DFT results

Al3N2As (I-4m2) by DFT-r2SCAN -> lattice constant a 3.433 Å, lattice constant c 13.91 Å, density 3.725 g/cm³, mean distance to the nearest neighbour 2.020 Å, shortest distance from As to its first shell of neighbours 2.337 Å, longest distance from As to its first shell of neighbours 2.337 Å
GaZnHf (P6_3/mmc) by DFT-HSE06 (remark: doubtful: it includes the strain energy of another functional's geometry) -> energy of formation -0.42 eV/atom